## Cd1 O3 Zn2 (P6₃mc), V(O)× (next to 3 Cd and 1 Zn), 48-atom supercell, elemental reference states
PBEsol results
ΔEf: 2.00 eV

## trigonal Se (P3221), neutral Se vacancy, 27-atom cell, from the pure elements
LDA results
remark: doubtful: it includes the strain energy of another functional's geometry
ΔEf: 1.45 eV

## B2 Mo3 (P4/mbm), Bᵢ×, 30-site supercell, μ_B at the B-rich limit
PET-MAD-S 1.6 (machine-learned potential) results
ΔEf: 2.29 eV

## C1 Si6 Sn1 (R3m), V(Sn)×, 32-atom supercell, elemental reference states
PBE results
ΔEf: 1.44 eV

## C15 ZrV2 (Fd-3m), neutral V-on-Zr antisite, 24-atom cell, V-rich
AM05 results
remark: doubtful: it includes the strain energy of another functional's geometry
ΔEf: 0.84 eV

## hexagonal RbMgF3 (P63/mmc), neutral F vacancy (site 2 of 2), 30-atom cell, from the pure elements
SevenNet-l3i5 (machine-learned potential) results
ΔEf: 5.70 eV

## Ge1 S4 Se4 Sn3 (P3̄m1), V(Sn)× (next to 3 S and 3 Se), 36-atom supercell, elemental reference states
rev-vdW-DF2 results
ΔEf: 1.96 eV

## ordered Sn₀.₂₅Ge₀.₆₂₅Si₀.₁₂₅ (R3m), V(Si)×, 32-atom supercell, elemental reference states
PET-OMat-S (machine-learned potential) results
ΔEf: 1.27 eV

## titanium(IV) oxide (Pnma), Liᵢ×, 24-site supercell, μ_O at the O-rich limit
r²SCAN results
remark: doubtful: it includes the strain energy of another functional's geometry
ΔEf: -1.23 eV

## Nb1 S8 W3 (Pmm2), V(W)× (site 3 of 3), 24-atom supercell, elemental reference states
PBE+D3(BJ) results
ΔEf: 6.42 eV

## Al2 In1 N5 Sc2 (R3̄m), V(N)× (next to 3 Al and 3 Sc), 40-atom supercell, elemental reference states
PET-OMat-S (machine-learned potential) results
ΔEf: 3.97 eV

## C1 Ge1 Si2 (P3m1), V(Si)× (site 1 of 6), 36-atom supercell, elemental reference states
PET-OMat-S (machine-learned potential) results
ΔEf: -1.55 eV

## WMo3S8 (Pmm2), neutral W-on-Mo antisite (site 3 of 3), 24-atom cell, from the pure elements
LDA results
remark: doubtful: it includes the strain energy of another functional's geometry
ΔEf: 0.16 eV

## CdHgZnSe3 (Imm2), neutral Hg vacancy, 30-atom cell, from the pure elements
PBEsol results
ΔEf: 2.20 eV

## VTaNbC3 (P-1), neutral Nb-on-Ta antisite, 24-atom cell, from the pure elements
PET-OMat-S (machine-learned potential) results
ΔEf: 0.27 eV

## In3GaN4 (P-43m), neutral Ga-on-In antisite, 32-atom cell, from the pure elements
PET-OMat-S (machine-learned potential) results
ΔEf: -0.87 eV

## ordered NbSe₁.₅Te₀.₅ (P3m1), Te(Se)× (site 2 of 3), in-plane strain: +1% biaxial, plane: (0001), cell size: 24 atoms, μi = μi(pure element)
LDA results
remark: doubtful: it includes the strain energy of another functional's geometry
ΔEf: 0.65 eV

## InGa3Se4 (P3m1), neutral In vacancy, 32-atom cell, from the pure elements
PBE+D3(BJ) results
ΔEf: 2.90 eV

## Ba3 N1 (P3̄1m), V(N)×, 24-site supercell, μ_Ba at the Ba-rich limit
r²SCAN results
ΔEf: 0.56 eV

## Ge1 O4 Ti1 (Cmmm), V(Ge)×, 24-atom supercell, elemental reference states
PBE results
ΔEf: 10.12 eV

## PdSeS (P21/c), neutral Pd-on-Se antisite, 24-atom cell, from the pure elements
rev-vdW-DF2 results
ΔEf: 1.10 eV

## indium monoantimonide, V(In)×, 32-site supercell, μ_Sb at the Sb-rich limit
PET-MAD-S 1.6 (machine-learned potential) results
ΔEf: 2.31 eV

## Ir1 O4 Ru1 (Cmmm), V(Ir)×, -1.5% equibiaxial strain parallel to (100) ({110} of the underlying tetragonal lattice), 24-atom simulation cell, pure elements as reservoirs
SCAN results
remark: doubtful: it includes the strain energy of another functional's geometry
ΔEf: 3.34 eV

## SnSi3CGe3 (R3m), neutral Si-on-C antisite, 32-atom cell, from the pure elements
optB88-vdW results
remark: doubtful: it includes the strain energy of another functional's geometry
ΔEf: -0.71 eV